compound & space group & functional & elastic shear modulus [GPa] & Young modulus [GPa] \\
\hline
In₄Se₂S₃ & P-3m1 & PBEsol & 14 & 37 \\
Ti4TaN3 & R-3m & r2SCAN & 110 & 286 \\
AlZr₂Si & Amm2 & r2SCAN+rVV10 & 81 & 202 \\
Pr4Zn3Si5 & P-6m2 & r2SCAN & 69.3 & 165 \\
RhTe₂ & Pa-3 & r2SCAN+rVV10 & 57 & 147 \\
K2InGaSn4 & Cc & r2SCAN & 27.7 & 66 \\
TaTi₃S₆ & R-3 & r2SCAN & 56 & 139 \\
Ta₁₃TiC₇ & P3 & r2SCAN & 157 & 394 \\
Ga₅Ta₁₀GeC₂ & Pmma & r2SCAN & 129 & 321 \\
Ag₉Ti₄C₃ & P2/m & PBEsol & 58 & 151 \\
Be₃SrO₄ & P-62c & r2SCAN & 85 & 214 \\
CaO₂F₁₆P₂ & P-1 & r2SCAN+rVV10 & 5 & 13 \\